compound, space group, system, method, remark, "average κL at room temperature (HSE06, BTE) [W/m-K]", smallest principal value of the lattice thermal conductivity tensor at room temperature (HSE06) [W/m-K], "κL,max/κL,min (HSE06, 300 K)"
AlLiSi₇As₂, P6₃mc, temperature: 300, Boltzmann equation in the hybrid HSE06, k-mesh untested, 27.30, 5.34, 7.2